{"formula": "α-Al2O3", "sg": "R-3c, No. 167", "case": "La_Al, overall spin moment 1 μB when the defect charge is +1, 0 μB when it is 0", "xc": "DD-r²SCAN", "remark": "such values missed their lab check", "reorganization energy in charge state +1, from the optimized geometry of charge state 0 [eV]": 1.31, "dimensionless Huang–Rhys coupling constant S for the defect relaxing in charge state +1 from its charge 0 geometry": 24, "effective phonon energy ħΩ in charge state +1, along the +1/0 configuration coordinate [meV]": 46, "reorganization energy in charge state 0, from the optimized geometry of charge state +1 [eV]": 1.94, "dimensionless Huang–Rhys coupling constant S for the defect relaxing in charge state 0 from its charge +1 geometry": 32, "effective phonon energy ħΩ in charge state 0, along the +1/0 configuration coordinate [meV]": 54}
{"formula": "wurtzite AlN", "sg": "P63mc", "case": "interstitial Al, net spin 0 μB at charge +1 and 1 μB at charge 0", "xc": "HISS", "remark": "such values missed their lab check", "reorganization energy in charge state +1, from the optimized geometry of charge state 0 [eV]": 1.08, "dimensionless Huang–Rhys coupling constant S for the defect relaxing in charge state +1 from its charge 0 geometry": 26, "effective phonon energy ħΩ in charge state +1, along the +1/0 configuration coordinate [meV]": 36, "reorganization energy in charge state 0, from the optimized geometry of charge state +1 [eV]": 1.03, "dimensionless Huang–Rhys coupling constant S for the defect relaxing in charge state 0 from its charge +1 geometry": 22, "effective phonon energy ħΩ in charge state 0, along the +1/0 configuration coordinate [meV]": 40}
{"formula": "diamond cubic Si", "sg": "Fd-3m, No. 227", "case": "Al_Si–Pt_Si pair, overall spin moment 0 μB when the defect charge is +1, 1 μB when it is 0", "xc": "DD-r²SCAN", "remark": "such values missed their lab check", "reorganization energy in charge state +1, from the optimized geometry of charge state 0 [eV]": 0.12, "dimensionless Huang–Rhys coupling constant S for the defect relaxing in charge state +1 from its charge 0 geometry": 8.8, "effective phonon energy ħΩ in charge state +1, along the +1/0 configuration coordinate [meV]": 14, "reorganization energy in charge state 0, from the optimized geometry of charge state +1 [eV]": 0.13, "dimensionless Huang–Rhys coupling constant S for the defect relaxing in charge state 0 from its charge +1 geometry": 9.4, "effective phonon energy ħΩ in charge state 0, along the +1/0 configuration coordinate [meV]": 14}
{"formula": "zinc-blende GaP", "case": "Mn_Ga, overall spin moment 4 μB when the defect charge is 0, 5 μB when it is -1", "xc": "DFT-HSE06", "remark": "such values missed their lab check", "reorganization energy in charge state 0, from the optimized geometry of charge state -1 [eV]": 0.08, "dimensionless Huang–Rhys coupling constant S for the defect relaxing in charge state 0 from its charge -1 geometry": 3.9, "effective phonon energy ħΩ in charge state 0, along the 0/-1 configuration coordinate [meV]": 17, "reorganization energy in charge state -1, from the optimized geometry of charge state 0 [eV]": 0.10, "dimensionless Huang–Rhys coupling constant S for the defect relaxing in charge state -1 from its charge 0 geometry": 4.4, "effective phonon energy ħΩ in charge state -1, along the 0/-1 configuration coordinate [meV]": 20}
{"formula": "HfZrO4", "sg": "Pc", "case": "interstitial N, net spin 1 μB at charge 0 and 0 μB at charge -1", "xc": "HISS", "remark": "such values missed their lab check", "reorganization energy in charge state 0, from the optimized geometry of charge state -1 [eV]": 1.95, "reorganization energy in charge state -1, from the optimized geometry of charge state 0 [eV]": 1.80}
{"formula": "bixbyite In2O3", "sg": "Ia-3, No. 206", "case": "Ag_In, In site, CN = 6 (O), d_avg = 2.18 Å, M = 0 μB (q = +2), 1 μB (q = +1)", "xc": "HISS", "remark": "a lower electronic state was found; such values missed their lab check", "reorganization energy in charge state +2, from the optimized geometry of charge state +1 [eV]": 1.03, "dimensionless Huang–Rhys coupling constant S for the defect relaxing in charge state +2 from its charge +1 geometry": 21, "effective phonon energy ħΩ in charge state +2, along the +2/+1 configuration coordinate [meV]": 46, "reorganization energy in charge state +1, from the optimized geometry of charge state +2 [eV]": 1.12, "dimensionless Huang–Rhys coupling constant S for the defect relaxing in charge state +1 from its charge +2 geometry": 27, "effective phonon energy ħΩ in charge state +1, along the +2/+1 configuration coordinate [meV]": 38}
{"formula": "A-type La2O3", "case": "Cu_La, overall spin moment 1 μB when the defect charge is -1, 0 μB when it is -2", "xc": "DFT-HSE06", "remark": "it has rearranged away from the named sites; such values missed their lab check", "reorganization energy in charge state -1, from the optimized geometry of charge state -2 [eV]": 1.61, "reorganization energy in charge state -2, from the optimized geometry of charge state -1 [eV]": 2.11}
{"formula": "β-Ga2O3", "case": "Zr_Ga–V_Ga pair, 4-fold O-coordinated Ga site (mean distance 1.84 Å) and 4-fold O-coordinated Ga site (mean distance 1.84 Å), total magnetic moment 2 μB for q = +2 and 1 μB for q = +1", "xc": "HISS", "remark": "the same atoms are lower as another defect; one charge is never the lowest (negative U); the pair isn't bound at some charges; such values missed their lab check", "reorganization energy in charge state +2, from the optimized geometry of charge state +1 [eV]": 1.73, "reorganization energy in charge state +1, from the optimized geometry of charge state +2 [eV]": 2.73}
{"formula": "cubic Y2O3", "case": "Sn_Y, Y site, CN = 6 (O), d_avg = 2.28 Å, M = 0 μB (q = -1), 1 μB (q = -2)", "xc": "DD-r²SCAN", "remark": "one charge is never the lowest (negative U); such values missed their lab check", "reorganization energy in charge state -1, from the optimized geometry of charge state -2 [eV]": 1.59, "dimensionless Huang–Rhys coupling constant S for the defect relaxing in charge state -1 from its charge -2 geometry": 56, "effective phonon energy ħΩ in charge state -1, along the -1/-2 configuration coordinate [meV]": 25, "effective phonon energy ħΩ in charge state -2, along the -1/-2 configuration coordinate [meV]": 18}
{"formula": "HfO2", "sg": "Pca21", "case": "Mg on Hf's site, net spin 1 μB at charge +1 and 0 μB at charge 0, in a metastable form at charge 0", "xc": "DFT-r2SCAN", "remark": "the same atoms are lower as another defect; from an extrapolated curve; such values missed their lab check", "reorganization energy in charge state +1, from the optimized geometry of charge state 0 [eV]": 0.87, "dimensionless Huang–Rhys coupling constant S for the defect relaxing in charge state +1 from its charge 0 geometry": 24}
{"formula": "alpha-quartz SiO2", "case": "Al_Si–Sn_Si pair, overall spin moment 0 μB when the defect charge is -1, 1 μB when it is -2", "xc": "DFT-r2SCAN", "remark": "the same atoms are lower as another defect; the pair isn't bound at some charges; from an extrapolated curve; such values missed their lab check", "reorganization energy in charge state -2, from the optimized geometry of charge state -1 [eV]": 1.93, "dimensionless Huang–Rhys coupling constant S for the defect relaxing in charge state -2 from its charge -1 geometry": 65}
{"formula": "rhombohedral perovskite LaAlO3", "case": "Cu_Al, overall spin moment 1 μB when the defect charge is -1, 0 μB when it is -2", "xc": "DD-r²SCAN", "remark": "such values missed their lab check", "reorganization energy in charge state -1, from the optimized geometry of charge state -2 [eV]": 1.23, "dimensionless Huang–Rhys coupling constant S for the defect relaxing in charge state -1 from its charge -2 geometry": 30, "effective phonon energy ħΩ in charge state -1, along the -1/-2 configuration coordinate [meV]": 35, "reorganization energy in charge state -2, from the optimized geometry of charge state -1 [eV]": 1.19, "dimensionless Huang–Rhys coupling constant S for the defect relaxing in charge state -2 from its charge -1 geometry": 30, "effective phonon energy ħΩ in charge state -2, along the -1/-2 configuration coordinate [meV]": 34}